Simulation summary

crystal, symmetry, theory, result
In₂AlF₉, P321, "r²SCAN, for one domain at 0 K", magnitude of the longitudinal piezoelectric coefficient d_33 along c 0.0 pC/N
Li₃BiBrCl₅, P1, "PBEsol, for one domain at 0 K", magnitude of the longitudinal piezoelectric coefficient d_33 along c 0.5 pC/N
NaSnBr₃, P6₃, "r²SCAN+rVV10, for one domain at 0 K", magnitude of the longitudinal piezoelectric coefficient d_33 along c 79.2 pC/N
rhombohedral RbGeI3, R3m, "r²SCAN+rVV10, for one domain at 0 K", magnitude of the longitudinal piezoelectric coefficient d_33 along c 84.6 pC/N
LiY₃SiS₇, P6₃, "r²SCAN+rVV10, for one domain at 0 K", magnitude of the longitudinal piezoelectric coefficient d_33 along c 61.5 pC/N
Na₃SCl, R3c, "r²SCAN+rVV10, for one domain at 0 K", magnitude of the longitudinal piezoelectric coefficient d_33 along c 9.2 pC/N
CaMgOsH6, F-43m, "r²SCAN, for one domain at 0 K", magnitude of the longitudinal piezoelectric coefficient d_33 along c 0.0 pC/N
Cs₂NaSbF₆, Fm3̄m, a symmetry test for piezoelectricity, "magnitude of the longitudinal piezoelectric coefficient d_33 along c 0.0 pC/N; maximum thickness-mode coupling k_t² for longitudinal bulk acoustic waves 0.0 %; piezoelectric charge coefficient d_33 along the direction of its maximum 0.0 pC/N; maximum longitudinal piezoelectric stress coefficient 0.00 C/m2; largest thin-film transverse piezoelectric coefficient e31,f 0.00 C/m2; highest longitudinal piezoelectric g constant 0 mV m/N"
BaNdO(BO₃), P6̄m2, "r²SCAN, for one domain at 0 K", magnitude of the longitudinal piezoelectric coefficient d_33 along c 0.0 pC/N
Li₂BeH₄, Pc, "r²SCAN, for one domain at 0 K", magnitude of the longitudinal piezoelectric coefficient d_33 along c 28.2 pC/N
Na₂CuSbBr₆, R3, "r²SCAN+rVV10, for one domain at 0 K", magnitude of the longitudinal piezoelectric coefficient d_33 along c 15.4 pC/N
AcBiO₂Se, Amm2, "r²SCAN, for one domain at 0 K", magnitude of the longitudinal piezoelectric coefficient d_33 along c 20.5 pC/N
Na5Li4Ta3S12, I-42m, "r²SCAN, for one domain at 0 K", magnitude of the longitudinal piezoelectric coefficient d_33 along c 0.0 pC/N
KGe3NbO9, P-6c2, "r²SCAN, for one domain at 0 K", magnitude of the longitudinal piezoelectric coefficient d_33 along c 0.0 pC/N
Li₂CdGeO₄, Pmn2₁, "r²SCAN, for one domain at 0 K", magnitude of the longitudinal piezoelectric coefficient d_33 along c 11.9 pC/N
Cs₃Pb₂F₇, C2/c, a symmetry test for piezoelectricity, "magnitude of the longitudinal piezoelectric coefficient d_33 along c 0.0 pC/N; maximum thickness-mode coupling k_t² for longitudinal bulk acoustic waves 0.0 %; piezoelectric charge coefficient d_33 along the direction of its maximum 0.0 pC/N; maximum longitudinal piezoelectric stress coefficient 0.00 C/m2; largest thin-film transverse piezoelectric coefficient e31,f 0.00 C/m2; highest longitudinal piezoelectric g constant 0 mV m/N"
CsV₃O₆(SeO₃)(TeO₃), P6₃, "r²SCAN, for one domain at 0 K", magnitude of the longitudinal piezoelectric coefficient d_33 along c 5.7 pC/N
TlErP₂Se₆, P2₁, "r²SCAN+rVV10, for one domain at 0 K", magnitude of the longitudinal piezoelectric coefficient d_33 along c 0.0 pC/N
CsPb₂ClF₄, P4mm, "r²SCAN+rVV10, for one domain at 0 K", magnitude of the longitudinal piezoelectric coefficient d_33 along c 5.9 pC/N
RbNaSiO3, Cmce, a symmetry test for piezoelectricity, "magnitude of the longitudinal piezoelectric coefficient d_33 along c 0.0 pC/N; maximum thickness-mode coupling k_t² for longitudinal bulk acoustic waves 0.0 %; piezoelectric charge coefficient d_33 along the direction of its maximum 0.0 pC/N; maximum longitudinal piezoelectric stress coefficient 0.00 C/m2; largest thin-film transverse piezoelectric coefficient e31,f 0.00 C/m2; highest longitudinal piezoelectric g constant 0 mV m/N"
LiBO₂, Pca2₁, "r²SCAN, for one domain at 0 K", magnitude of the longitudinal piezoelectric coefficient d_33 along c 3.0 pC/N
LiY₃SiSe₇, P6₃, "r²SCAN+rVV10, for one domain at 0 K", magnitude of the longitudinal piezoelectric coefficient d_33 along c 91.5 pC/N